DFT results

DFT-PBEsol gives an orthorhombic V₂Pd₃(001) slab in Cmcm (4.3-Å-thick slab) a work function φ of 4.78 eV.
SOGGA11 predicts that a substitutional Sc impurity at the Ti site (ScTi) in rhombohedral TiCoPtAl in R3m (1 of 8 replaced) has an energy of substitution of -0.01 eV.
DFT-r2SCAN predicts that the (110) surface of WAlO4 in C2/m (14.5 Å film) has a theoretical band gap of 1.08 eV.
r2SCAN+D3(BJ) predicts that orthorhombic LaAt₃ in Cmcm has a volume of 42.7 Å³/atom.
DFT-PBEsol gives a substitutional Zr impurity at the Ti site (ZrTi) in cubic TiNiCuZn in F-43m (1 of 8 replaced) a unit cell dimension a of 5.880 Å, an average distance from the dopant site to its 8 nearest neighbors of 2.623 Å and a change in average atomic volume of 1.577 %.
DFT-PBEsol predicts that a monoclinic VB₃(001) slab in C2/m (11.0-Å-thick slab) has an electronic DOS in a window of about ±0.2 eV centered on the Fermi energy of 0.470 states/eV per atom.
DFT-r2SCAN predicts that AlB2-type ScB₂ in P6/mmm has a unit cell dimension a of 3.143 Å and a c of 3.524 Å. Experiment gives it a = 3.146, c = 3.517 Å (AlB2 type).
DFT-HSE06 gives a hexagonal LiBa₂AgP₂(11-20) slab in P-6m2 (11.1-Å-thick slab) a theoretical band gap of 1.15 eV.
MS-B86bl gives a tetragonal HfTa₅Mo₄(101) slab in P4/mmm (12.6-Å-thick slab) an electronic DOS in a window of about ±0.2 eV centered on the Fermi energy of 0.968 states/eV per atom.
DFT-PBEsol predicts that a monoclinic SrSbO₂Cl(010) slab in P2₁/m (12.5-Å-thick slab) has an electron affinity of 2.10 eV.
DFT-r2SCAN gives neutral Si on the Ni site (SiNi) (site 1 of 3) in tetragonal Ca₂Ni₄AlSi₃ in P-4m2 (calculated in a cell of 30 atoms) a mean outward relaxation of the nearest neighbours around the defect of 0.100 Å and a max. displacement of host atoms of 0.111 Å.
LDA+U gives the (001) surface of Ti2GeO6 in P42/mnm (17.6 Å film) a theoretical smallest direct gap of 1.493 eV.
optB88-vdW predicts that a substitutional Bi impurity at the Sn site (BiSn) in monoclinic SnGe₁₁ in Cm (1 of 4 replaced) (remark: doubtful: it includes the strain energy of another functional's geometry) has an energy of substitution of 0.74 eV.
PET-OMat-S (machine-learned potential) gives monoclinic Hg₂Zn₃S₃Te₂ in Cm a formation energy from the elements of -0.42 eV/atom.
rVV10 gives rhombohedral La₂PbI₂ in R-3m a B_0 of 24 GPa.
vdW-DF2 gives an orthorhombic Cd₃Hg₂S₄Te(100) slab in Imm2 (8.5-Å-thick slab) an electron affinity of 4.99 eV.
r2SCAN+SOC predicts that NbCrN in P4/nmm has an electronic DOS in a window of about ±0.4 eV centered on the Fermi energy of 0.366 states/eV per atom.
vdW-DF-cx predicts that tetragonal CoSnPb in P4/mbm (remark: doubtful: it includes the strain energy of another functional's geometry) has a formation energy from the elements of 0.16 eV/atom.
rVV10 gives a sheet of trigonal CoSe₂ in P-3m1 (1-layer-thick film) an electronic DOS in a window of about ±0.2 eV centered on the Fermi energy of 1.011 states/eV per atom.
DFT-PBEsol gives a neutral Mn vacancy (VMn) (next to 2 Fe, 4 Mn and 8 Ni) in monoclinic Mn₄FeNi₅ in C2/m (calculated in a cell of 30 atoms) an electronic DOS in a window of about ±0.4 eV centered on the Fermi energy of 0.948 states/eV per atom, a DOS spin polarization near E_F of -49.82 %, a net spin magnetic moment per cell of 58.31 μB and a highest spin magnetic moment among all atomic sites of 3.428 μB.
DFT-HSE06 predicts that a neutral N-on-P antisite (site 2 of 3) in In6NP3As2 in Cm (36-atom cell, from the pure elements) (remark: doubtful: it includes the strain energy of another functional's geometry) has a ΔE_f of 1.78 eV.
MACE-MPA-0 (machine-learned potential) predicts that orthorhombic CdZnO₂ in Cmc2₁ has a volume of 13.5 Å³/atom.
SCAN+rVV10 gives Ta substituting for Ru in Sr3CoRuO6 in R-3c (1 in 4) a net spin magnetic moment per cell of 17 μB and a highest spin magnetic moment among all atomic sites of 2.550 μB.
PET-OMat-S (machine-learned potential) gives MgAgCl3 in P-31m a formation energy from the elements of -1.45 eV/atom.